Calculated properties

twofold-coordinated N with a dangling bond (bonded to two Si) near the Si₃N₄/Si(001) interface, within non-crystalline Si₃N₄, 3.4 Å from interface no. 1 by TASK (remark: one site in one model; shallow levels aren't counted) -> stable charge q for E_V ≤ E_F ≤ E_C of Si -1 e
CH₃C(O)CHC(CH₂)O + O → CH₂C(O)CHC(CH₂)O + OH reaction with all species adsorbed on Co(0001) by rev-vdW-DF2 (remark: not checked against measurements) -> Δ_rE for separately adsorbed species 0.18 eV
Ni/Si-terminated NiSi(111): SiH₃OC(CH₃)(CHC(CH₃)(O))* -> SiH₂OC(CH₃)(CHC(CH₃)(O))* + H* by harmonic transition-state theory on RPBE//rev-vdW-DF2 (remark: the barrier may be too low, as DFT didn't follow the whole path) -> log10 k_b (s⁻¹ per site, unit coverages) at 300 °C 3.7, log10 of the reactive sticking coefficient at 300 °C -5.9
2-atom Pt cluster on bare β-Si₃N₄(0001), unreacted adsorbed state by HSE06+D3(BJ)//r2SCAN+rVV10 (remark: the same calculation in r2SCAN+rVV10 missed its lab check; the surface is metastable, as it has a lower form) -> energy of the heaped or upright form less the flat-lying form 3.84 eV
gas-phase dissociative electron attachment e⁻ + Hf(tBu)Cl3 → HfCl3 + tBu⁻ by r2SCAN-D4//ωB97X-D3(BJ) (remark: not checked against measurements) -> thermochemical reaction threshold ΔE(0 K) 2.96 eV
heavily doped InAs (F-43m) with 1.56% substitution of In by Cd ([Cd] = 2.8×10²⁰ cm⁻³), neutral dopant repeated periodically, cell clamped at the dopant-free r2SCAN+rVV10 lattice, SO coupling ignored by LAK on r2SCAN geometries (remark: not checked against measurements) -> rigid-band E_V − E_F of the undoped host at the same hole density 0.111 eV, Fermi-level DOS of the undoped crystal in the rigid-band approximation (RBA) at the same hole density p 3.8e+21 per eV per cm³
gaseous TiBr3, name: titanium tribromide by B2GP-PLYP-D3(BJ)//ωB97X-D3(BJ) (remark: not checked against measurements) -> IP_ad 8.30 eV, electron affinity at the fixed neutral geometry 1.75 eV, adiabatic electron affinity (AEA) 2.18 eV, vertical detachment energy of the anion 2.61 eV
gaseous SiFBrI2, name: bromofluorodiiodosilane by r2SCAN-D4//ωB97X-D3(BJ) -> IP_ad 9.36 eV